Simulation summary

[GGA-PBEsol] Mn2 Pb2 Y1 (#139) (remark: not the ground state): compression modulus = 70 GPa